DFT results

RPBE on r2SCAN geometries run on Au atom occupying an Ti site in amorphous Ti42Si8N50, mean over sites (remark: not checked against measurements; a learned potential made the glass; some hops don't start from their lowest state; other atoms move most in some hops; only 1 site gave a value; sites were chosen for an easy hop of the host's atom) finished: excess activation energy of vacancy-mediated hopping over Ti's own (hop barrier difference less vacancy binding) = 0.78 eV